DFT results

Formula  Symmetry  Case  Method  Remark  Result
RhZnSb  F-43m, cubic  -  PET-OMat-S (machine-learned potential)  without LO-TO splitting  highest zone-center phonon frequency 176 cm⁻¹
Cd2HgSeTe2  P3m1, trigonal  neutral vacant Hg site (site 1 of 2), 36 atoms/cell  vdW-DF-cx  doubtful  net spin moment of the cell 0.235 μB; largest spin moment on one atom 0.032 μB